{"formula": "amorphous SiO2 with 4.1 OH per nm²", "case": "reaction O-H* + MoCp2H2 → O-MoH(C5H5)2* + H2 (MoCp2H2 = bis(cyclopentadienyl)dihydridomolybdenum), 1.45 nm² cell, gas at 10 Pa", "xc": "transition-state theory on HSE06-D3(BJ)//r2SCAN+rVV10", "remark": "r2SCAN+rVV10 missed its lab check on sticking probabilities; a higher saddle may lie on the way; one patch of a glass that a learned potential made; the adsorbed and transition states count from slightly different forms of the surface; the reference surface relaxed to a lower form; the slab has a lower form; the surface rearranged as it relaxed", "kB T² d ln k/dT for the reaction from the adsorbed state at 250 °C [eV]": 1.55, "log10 of the rate constant from the adsorbed state in s⁻¹ at 250 °C": -1.9}